DFT results

formula	symmetry	case	functional	remark	result
ZnZrNb2O8	P2	-	r²SCAN	-	largest linear electro-optic coefficient 3.22 pm/V; max. electro-optic FOM (n³r) 36.9 pm/V; largest n³r divided by the dielectric constant along the field 0.99 pm/V
beta′-Mg₉Si₅	-	conduction electrons	r2SCAN+SOC	The undoped crystal's own electrons and holes change the coefficient by 10 μV/K or more up to 10¹⁹ per cm³ at 300 K, up to 10²⁰ at 600 K and up to 10²⁰ at 900 K, and the second set's often at heavier doping and lower temperature too. Those values hang on the gap, and on giving electrons and holes the same relaxation time. r2SCAN usually makes a gap too narrow. HSE06 gives these bands a gap of 0.17 eV	Seebeck coefficient (1e+18 cm⁻³ doping, 900 K) -26 μV/K; Seebeck coefficient (1e+19 cm⁻³ doping, 900 K) -48 μV/K; Seebeck coefficient (1e+20 cm⁻³ doping, 900 K) -162 μV/K; Seebeck coefficient (1e+21 cm⁻³ doping, 900 K) -91 μV/K
tetragonal tungsten monoboride	-	-	PBEsol+SOC	-	ħω_p,a 6.0 eV; plasma energy along the c axis 4.6 eV
perovskite RbPdF₃	-	-	HSE06	-	optical dielectric constant 3.18; refractive index (RI) 1.78; birefringence Δn 0.000; sub-bandgap reflectance 0.079; electronic polarisability 7.99 Å³ per formula unit
Sc₂OSe₂	C2/m	conduction electrons	r2SCAN+SOC	-	Seebeck coefficient (1e+18 cm⁻³ doping, 300 K) -552 μV/K; Seebeck coefficient (1e+19 cm⁻³ doping, 300 K) -355 μV/K; Seebeck coefficient (1e+20 cm⁻³ doping, 300 K) -167 μV/K; Seebeck coefficient (1e+21 cm⁻³ doping, 300 K) -46 μV/K
TiW₃	Immm	-	r²SCAN	-	electrical resistivity along the a axis at 300 K 9.7 micro-ohm cm; resistivity ρb at T = 300 K 11 micro-ohm cm; c-axis resistivity at 300 K 16 micro-ohm cm
alpha-tantalum oxyphosphate	-	-	r²SCAN	-	upper limit of the phonon spectrum 1251 cm^-1; highest zone-centre LO frequency 1238 cm^-1; mean phonon frequency 491 cm^-1; Debye temperature from the first moment of the phonon density of states 942 K; maximum phonon gap width Δω_max 66 cm^-1; zero-point energy (ZPE) 91.3 meV atom⁻¹
Y₃BiO₆	R3̄	positive charge carriers (holes)	HSE06+SOC	-	(S²σ/τ)_max at T = 300 K 14 ×10¹⁰ W/(m K² s); (S²σ/τ)_max at T = 600 K 17 ×10¹⁰ W/(m K² s); (S²σ/τ)_max at T = 900 K 15 ×10¹⁰ W/(m K² s)